First-principles data

When the reaction SiMe2(C2H4CF3)(NMe2) → SiMe2(C2H4CF3)* + NMe2* (SiMe2(C2H4CF3)(NMe2) = (dimethylamino)dimethyl(3,3,3-trifluoropropyl)silane) on amorphous HfO2 with 6.7×10¹⁴ OH/cm² (1.19 nm² periodic slab, gas held at 10 Pa) is calculated with transition-state theory on r²SCAN+rVV10 (remark: this method missed its lab check on sticking probabilities; one patch of a glass that a learned potential made; other bonds change too; the product can fall back, so it assumes a further step that takes 1 s; the saddle covers only part of the step; with estimated vibrations), the log10 of the net rate per site in s⁻¹, ignoring competing reactions (150 °C) is -9.8, the log10 of the net rate per site in s⁻¹, ignoring competing reactions (250 °C) is -11.1, the log10 of the net rate per site in s⁻¹, ignoring competing reactions (350 °C) is -12.1 and the log10 of the net rate per site in s⁻¹, ignoring competing reactions (450 °C) is -12.8.
We ran transition-state theory on r²SCAN+rVV10 on the reaction Ru(EtCp)2 → C14H17Ru* + H* (by C-H scission; Ru(EtCp)2 = bis(ethylcyclopentadienyl)ruthenium) on bare Cu(110) (1.08 nm² cell, gas at 10 Pa) (remark: this method missed its lab check on sticking probabilities; assumes that the H is carried off; crowded by its periodic images) and found that its log10 of the net rate per site in s⁻¹, ignoring competing reactions (150 °C) is 3.6, its log10 of the net rate per site in s⁻¹, ignoring competing reactions (250 °C) is 4.0, its log10 of the net rate per site in s⁻¹, ignoring competing reactions (350 °C) is 3.6 and its log10 of the net rate per site in s⁻¹, ignoring competing reactions (450 °C) is 3.2.
We ran transition-state theory on optB88-vdW//r²SCAN+rVV10 on the reaction Ta(NMe2)5 → Ta(NMe2)4* + NMe2* (Ta(NMe2)5 = pentakis(dimethylamido)tantalum) at a full inhibitor layer of butanethiol (bound by BuSH → C4H9S* + ½ H2; 6.1 per nm²), less one molecule per cell, on W (110), bare (1.48 nm² periodic slab, gas held at 10 Pa) (remark: not checked against measurements; from a constrained structure, not a true saddle; the final products' energy is unknown; the inhibitors move aside, over an unknown barrier; the reference layer relaxed to a lower form; with estimated vibrations) and found that its log10 of the net rate per site in s⁻¹, ignoring competing reactions (150 °C) is -92.3, its log10 of the net rate per site in s⁻¹, ignoring competing reactions (250 °C) is -75.8 and its log10 of the net rate per site in s⁻¹, ignoring competing reactions (350 °C) is -64.7.
When the reaction OMe* + MoOCl4 → Cl* + MoOCl3(OMe) on α-cristobalite SiO2(101) with 4.9 OCH3 per nm² (1.63 nm² cell, gas at 10 Pa) is calculated with transition-state theory on r²SCAN+rVV10 (remark: this method missed its lab check on sticking probabilities), the log10 of the net rate per site in s⁻¹, ignoring competing reactions (150 °C) is -10.0, the log10 of the net rate per site in s⁻¹, ignoring competing reactions (250 °C) is -8.4, the log10 of the net rate per site in s⁻¹, ignoring competing reactions (350 °C) is -7.3 and the log10 of the net rate per site in s⁻¹, ignoring competing reactions (450 °C) is -6.5.
We ran transition-state theory on rev-vdW-DF2//r²SCAN+rVV10 on the reaction AlH3(NMe3) → AlH2(NMe3)* + H* (AlH3(NMe3) = trihydrido(trimethylamine)aluminium) at a full inhibitor layer of (dimethylamino)trimethylsilane (bound by SiMe3(NMe2) → SiC5H14N* + ½ H2; 1.9 per nm²), less one molecule per cell, on Ru (0001), bare (1.57 nm² periodic slab, gas held at 10 Pa) (remark: not checked against measurements; an unconfirmed saddle; assumes that the H is carried off; with estimated vibrations) and found that its log10 of the net rate per site in s⁻¹, ignoring competing reactions (150 °C) is 4.4, its log10 of the net rate per site in s⁻¹, ignoring competing reactions (250 °C) is 4.4 and its log10 of the net rate per site in s⁻¹, ignoring competing reactions (350 °C) is 4.3.
When the reaction RuO4 → RuO3* + O* at a full inhibitor layer of 1-octanethiol (bound by OctSH → C8H17S* + ½ H2; 5.6 per nm²), less one molecule per cell, on clean TiN(100) (1.78 nm² periodic slab, gas held at 10 Pa) is calculated with transition-state theory on r²SCAN+rVV10 (remark: not checked against measurements; from a constrained structure, not a true saddle; the product can fall back, so it assumes a further step that takes 1 s; the reference layer relaxed to a lower form; with estimated vibrations), the log10 of the net rate per site in s⁻¹, ignoring competing reactions (150 °C) is -6.1, the log10 of the net rate per site in s⁻¹, ignoring competing reactions (250 °C) is -4.7 and the log10 of the net rate per site in s⁻¹, ignoring competing reactions (350 °C) is -3.8.
When the reaction C6H11* + H2O → C6H12O + H* at a full inhibitor layer of 3-hexyne (bound by hexyne + H* → C6H11*; 2.7 per nm²) on Mo native oxide, modeled as a-MoO3 with 4.1 OH/nm² (1.46 nm² periodic slab, gas held at 10 Pa) is calculated with transition-state theory on HSE06-D3(BJ)//r²SCAN+rVV10 (remark: r2SCAN+rVV10 missed its lab check on layers' densities and losses; a higher saddle may lie on the way; an unconfirmed saddle; one patch of a glass that a learned potential made; the loss may only thin the layer; with estimated vibrations), the log10 of the net rate per site in s⁻¹, ignoring competing reactions (150 °C) is -11.4, the log10 of the net rate per site in s⁻¹, ignoring competing reactions (250 °C) is -9.0, the log10 of the net rate per site in s⁻¹, ignoring competing reactions (350 °C) is -7.3 and the log10 of the net rate per site in s⁻¹, ignoring competing reactions (450 °C) is -6.1.